DFT results

With HSE06, we obtain for Cu2ZnGa2S5 (Cm, No. 8) a computed band gap of 1.75 eV.

With PBEsol, we obtain for BaSrZrTiO6 (F-43m, No. 216) (+3% uniaxial strain along [001]) an energy relative to the unstrained cell of 9.450 meV/atom and a uniaxial stress, positive in tension of 7.374 GPa.

Calculations on SrLaCu2Ge12 (I4/mmm) with PET-OMat-S (machine-learned potential) yield a volume of 21.0 Å³ per atom.

Calculations on UPd4Al (F-43m, No. 216) with rMS-RPBEl (remark: doubtful: a missing or small moment may come from starting with too little spin, or none) yield a formation energy of -0.32 eV per atom.

Calculations on NaLiCa2Cl6 (R3, No. 146) with HSE06 yield a computed band gap of 7.03 eV.

Calculations on Hg3Mn3Se2Te4 (P3m1) with TASK yield a magnetic moment of 1.25 μB per atom.

With BEEF-vdW, we obtain for TaRh2Al (P4/mmm) a bulk modulus of 213 GPa.

With r²SCAN, we obtain for Ba2Ir3O8 (C2/m) (-1.2% biaxial strain in the (001) plane) an energy relative to the unstrained cell of 2.401 meV/atom and a mean in-plane stress, positive in tension of -1.872 GPa.

With WC, we obtain for 1T-PdSe2 (P-3m1) (+2.4% uniaxial strain along [0001]) a density of states within about 0.2 eV of the Fermi level of 0.407 states/eV per atom and a mean Fermi velocity of 4.839 10⁵ m/s.

Calculations on PtCo4In (P-6m2, No. 187) with OFR2 yield a magnetic moment of 1.07 μB per atom.

In experiments on Co0.4Ni0.6 (alloy, Fm-3m), the density is 9 g/cm³ (film, electrodeposited). Calculations on Ni3Co2 (C2/c, No. 15) with r²SCAN yield a density of 9.216 g/cm³, a mean distance to the nearest neighbour of 2.444 Å, a lattice constant a of 8.376 Å, a lattice constant b of 4.305 Å, a lattice constant c of 6.344 Å and a β of the conventional cell of 112.1 °.

Calculations on MgCd3S2Se2 (R3m, No. 160) with PET-MAD-S 1.6 (machine-learned potential) yield a lowest optical phonon at the zone centre (negative if imaginary) of 51.89 cm⁻¹.

Calculations on BaAg2As2 (I4/mmm, No. 139) with LDA yield a density of states within about 0.2 eV of the Fermi level of 0.390 states/eV per atom.

Calculations on CH6F6N3Sb (R-3m, No. 166) with rVV10 (remark: without LO-TO splitting) yield a highest zone-center phonon of 3556 cm⁻¹.

Calculations on YAuSi (P6_3/mmc, No. 194) with PBEsol yield a formation energy of -0.90 eV per atom.

With PBEsol, we obtain for Zr3CoSi3 (C2/m, No. 12) a computed band gap of 0.00 eV.